p(2×1)-O/Mo(110) (0.5 ML, threefold hollow), N atom (in C3H3N2; bonded to 2 C, and to 2 Mo of the surface) of reacted imidazole (split into C3H3N2 (on Mo) and H (on Mo)), surface coverage 0.89 nm⁻² by RPBE ΔSCF on r2SCAN+rVV10 geometries (remark: not checked against measurements; other products may be lower) => core-level N 1s binding-energy shift (relative to N bonded to 2 C in gaseous imidazole, after adding the adsorbate-free surface's work function) -0.28 eV
self-trapped-hole peroxide state (q = +2) in a-In-Ga-Zn-O with In:Ga:Zn = 2:1:2, within a few Å of an O site at E_V, initially d(O–Zn) = 1.98 Å and d(O–In) = 2.13, 2.14 Å by HISS (remark: a learned potential made the glass; not checked against measurements, and a related check on crystals missed; one site in one model) => charge-state transition level (0/+2) under the CBM 1.51 eV, charge-state transition level (0/+2) referenced to the VBM 1.81 eV
an isolated pair of neutral Si and W atoms, lowest electronic state found by scalar-relativistic r2SCAN => highest occupied molecular orbital (HOMO) energy at r = 0.25 Å -5.56 eV, highest occupied molecular orbital (HOMO) energy at r = 0.3 Å -5.86 eV, highest occupied molecular orbital (HOMO) energy at r = 0.35 Å -6.13 eV, highest occupied molecular orbital (HOMO) energy at r = 0.4 Å -5.50 eV, highest occupied molecular orbital (HOMO) energy at r = 0.45 Å -4.68 eV, highest occupied molecular orbital (HOMO) energy at r = 0.5 Å -5.47 eV
(100) silicon with a 2×1 dimer reconstruction and every dimer atom singly Cl-terminated, etch step (*Si)2(*SiCl)Si• + CH2F2(g) → (*Si)2(*SiCl)SiF + CH2F(g) (the dangling bond taking F from CH2F2), cell area 1.18 nm² by HSE06-D3(BJ)//r2SCAN+rVV10 with a CCSD(T) cluster correction (remark: not checked against measurements) => adsorption energy of the pre-reaction complex (negative if exothermic) -0.17 eV, ΔE_rxn with reactants and products at infinite separation -0.54 eV, ΔE_rxn from isolated reactants to adsorbed products (before desorption) -0.66 eV, desorption energy of the gas-phase product 0.12 eV
V + Y system (two neutral atoms in free space), head-on approach along the lowest potential curve found, at the stated c.m. energy by scalar-relativistic LDA (remark: not checked against measurements) => closest-approach distance at 1000 eV 0.572 Å, closest-approach distance at 3000 eV 0.3944 Å
gaseous Ti(OMe)2⁻, doublet, anion of: dimethoxotitanium by r2SCAN-D4//ωB97X-D3(BJ) => electronic energy difference E(quartet) − E(doublet) 0.35 eV
gaseous TeMe(SH)⁺, doublet, cation of: methyl(sulfanyl)tellurium by ωB97X-D3(BJ) => Hirshfeld charge on Te 0.61 e, total Hirshfeld charge of the methyl group 0.16 e, sum of Hirshfeld atomic charges over the SH fragment 0.23 e, spin population (Hirshfeld) of the tellurium atom 0.70, methyl Hirshfeld spin population 0.04, Hirshfeld spin population on the sulfanyl ligand 0.26
melt-quenched amorphous InGaZnO4 (quench rate 270 K/ps), In atom (bonded to 6 O; 3.04 Å from the defect) at interstitial H (charge -1; as H on metal; nearest metals Ga at 1.6 Å, Zn at 3.0 Å, In at 3.0 Å, Zn at 3.1 Å and Ga at 3.2 Å) by r2SCAN (remark: such values missed their lab check, which had only other elements; a learned potential made the glass; usually not the lowest form at this charge; includes a lasting rearrangement of the glass) => ¹¹⁵In quadrupolar coupling constant C_Q 159 MHz, electric field gradient asymmetry parameter 0.42